Crystal & System & Theory & Remark & Quadrupole coupling C_Q of ¹⁷O [MHz] \\
\hline
a-InGaZnO4 model prepared by cooling at 270 K/ps & O atom (bonded to 2 In, 1 Ga and 1 Zn; to 1 In, 1 Ga and 1 Zn without the defect; 3.81 Å from the defect) at an O vacancy (charge 0; the missing O was bonded to 1 In, 1 Ga and 2 Zn; nearest metals In at 1.6 Å, Zn at 1.8 Å, Ga at 2.3 Å, Zn at 2.8 Å and Ga at 3.4 Å) & LAK on r²SCAN geometries & such values missed their lab check; a learned potential made the glass & -3.02 \\